Calculated properties

a neutral Mg atom interacting with a neutral Ta atom in vacuum (lowest electronic state found, spin-unrestricted) was studied in scalar-relativistic LDA (remark: unlike r2SCAN's), where its net number of unpaired spins at a separation of 0.3 Å equals 1, its net number of unpaired spins at a separation of 0.6 Å equals 1, its net number of unpaired spins at a separation of 1.2 Å equals 3, its net number of unpaired spins at a separation of 1.3 Å equals 3 and its net number of unpaired spins at a separation of 2.6 Å equals 3.

a neutral Cl atom interacting with a neutral Kr atom in vacuum (lowest electronic state found, spin-unrestricted) was studied in scalar-relativistic r²SCAN, where its net number of unpaired spins at a separation of 0.2 Å equals 1, its net number of unpaired spins at a separation of 0.25 Å equals 1, its net number of unpaired spins at a separation of 0.3 Å equals 1, its net number of unpaired spins at a separation of 0.35 Å equals 1, its net number of unpaired spins at a separation of 0.4 Å equals 1 and its net number of unpaired spins at a separation of 0.45 Å equals 1.

Within scalar-relativistic r²SCAN, a neutral Ne atom interacting with a neutral Ag atom in vacuum (lowest electronic state found, spin-unrestricted) is found to have a net number of unpaired spins at a separation of 1.8 Å of 1, a net number of unpaired spins at a separation of 2 Å of 1, a net number of unpaired spins at a separation of 2.2 Å of 1, a net number of unpaired spins at a separation of 2.4 Å of 1, a net number of unpaired spins at a separation of 2.6 Å of 1 and a net number of unpaired spins at a separation of 2.8 Å of 1.

a neutral V atom interacting with a neutral In atom in vacuum (lowest electronic state found, spin-unrestricted) was studied in scalar-relativistic r²SCAN, where its net number of unpaired spins at a separation of 1.2 Å equals 6, its net number of unpaired spins at a separation of 1.8 Å equals 6, its net number of unpaired spins at a separation of 2 Å equals 6, its net number of unpaired spins at a separation of 2.2 Å equals 6 and its net number of unpaired spins at a separation of 2.4 Å equals 6.

Within scalar-relativistic r²SCAN, a neutral Nb atom interacting with a neutral Cd atom in vacuum (lowest electronic state found, spin-unrestricted) is found to have a net number of unpaired spins at a separation of 0.7 Å of 3, a net number of unpaired spins at a separation of 0.8 Å of 5, a net number of unpaired spins at a separation of 0.9 Å of 3, a net number of unpaired spins at a separation of 1 Å of 3, a net number of unpaired spins at a separation of 1.1 Å of 3 and a net number of unpaired spins at a separation of 1.2 Å of 3.

a neutral O atom interacting with a neutral Ne atom in vacuum (lowest electronic state found, spin-unrestricted) was studied in scalar-relativistic LDA (remark: unlike r2SCAN's), where its net number of unpaired spins at a separation of 0.45 Å equals 2 and its net number of unpaired spins at a separation of 1.5 Å equals 0.00.

Within scalar-relativistic r²SCAN, a neutral Li atom interacting with a neutral Pt atom in vacuum (lowest electronic state found, spin-unrestricted) is found to have a net number of unpaired spins at a separation of 0.9 Å of 1, a net number of unpaired spins at a separation of 1 Å of 1, a net number of unpaired spins at a separation of 1.1 Å of 1, a net number of unpaired spins at a separation of 1.2 Å of 1, a net number of unpaired spins at a separation of 1.3 Å of 1 and a net number of unpaired spins at a separation of 1.4 Å of 1.

Within scalar-relativistic LDA, an isolated pair of neutral V and Nb atoms (lowest electronic state found, spin-unrestricted) (remark: unlike r2SCAN's) is found to have a net number of unpaired spins at a separation of 1.5 Å of 0.00 and a net number of unpaired spins at a separation of 1.8 Å of 2.

Within scalar-relativistic r²SCAN, a neutral La atom interacting with a neutral Ta atom in vacuum (lowest electronic state found, spin-unrestricted) is found to have a net number of unpaired spins at a separation of 2 Å of 2 and a net number of unpaired spins at a separation of 2.2 Å of 2.

a neutral Na atom interacting with a neutral Ga atom in vacuum (lowest electronic state found, spin-unrestricted) was studied in scalar-relativistic r²SCAN, where its net number of unpaired spins at a separation of 0.15 Å equals 0.00, its net number of unpaired spins at a separation of 0.2 Å equals 0.00, its net number of unpaired spins at a separation of 0.25 Å equals 2, its net number of unpaired spins at a separation of 0.3 Å equals 2, its net number of unpaired spins at a separation of 0.35 Å equals 2 and its net number of unpaired spins at a separation of 0.4 Å equals 2.

a neutral Ca atom interacting with a neutral Mn atom in vacuum (lowest electronic state found, spin-unrestricted) was studied in scalar-relativistic Hartree-Fock (remark: unlike r2SCAN's), where its net number of unpaired spins at a separation of 2.8 Å equals 7.

Within scalar-relativistic r²SCAN, a neutral Ge atom interacting with a neutral Y atom in vacuum (lowest electronic state found, spin-unrestricted) is found to have a net number of unpaired spins at a separation of 0.8 Å of 1, a net number of unpaired spins at a separation of 0.9 Å of 1, a net number of unpaired spins at a separation of 1 Å of 1, a net number of unpaired spins at a separation of 1.1 Å of 1, a net number of unpaired spins at a separation of 1.2 Å of 1 and a net number of unpaired spins at a separation of 1.3 Å of 1.

Within scalar-relativistic r²SCAN, a neutral Be atom interacting with a neutral La atom in vacuum (lowest electronic state found, spin-unrestricted) is found to have a net number of unpaired spins at a separation of 0.4 Å of 1, a net number of unpaired spins at a separation of 0.45 Å of 1, a net number of unpaired spins at a separation of 0.6 Å of 1, a net number of unpaired spins at a separation of 0.7 Å of 1, a net number of unpaired spins at a separation of 0.8 Å of 1 and a net number of unpaired spins at a separation of 0.9 Å of 1.

a neutral Br atom interacting with a neutral Sn atom in vacuum (lowest electronic state found, spin-unrestricted) was studied in scalar-relativistic LDA (remark: unlike r2SCAN's), where its net number of unpaired spins at a separation of 0.3 Å equals 1.

Within scalar-relativistic LDA, an isolated pair of neutral H and B atoms (lowest electronic state found, spin-unrestricted) (remark: unlike r2SCAN's) is found to have a net number of unpaired spins at a separation of 0.2 Å of 0.00.

Within scalar-relativistic PBE0, a neutral Ga atom interacting with a neutral Rh atom in vacuum (lowest electronic state found, spin-unrestricted) (remark: unlike r2SCAN's) is found to have a net number of unpaired spins at a separation of 0.3 Å of 2.